Simulation summary

La/Mo co-substituted Pca2₁ ZrO₂ (La on 12.5% of cation sites, Mo on 6.25% of cation sites), stress-free, one Zr₂₆La₄Mo₂O₆₄ SQS, homogeneous ferroelectric reversal along the tetragonal-mediated path; PBEsol (remark: not checked against measurements; probably an upper bound; the tetragonal structure is distorted); activation barrier for ferroelectric switching 7.7 meV per formula unit
Zn/Zr co-substituted wurtzite AlN with cation-site fractions of 16.7% Zn and 16.7% Zr, (0001) film, +2% biaxial strain, Al₃₂Zn₈Zr₈N₄₈ SQS cell, homogeneous polarization switching via the h-BN-like structure; PBEsol (remark: not checked against measurements); activation barrier for ferroelectric switching 168.1 meV per formula unit; E_reversed − E_initial (dopants fixed in place) -7.1 meV per formula unit; ferroelectric polarization Ps along c, half of the total reversal 2P_s 105.6 μC/cm²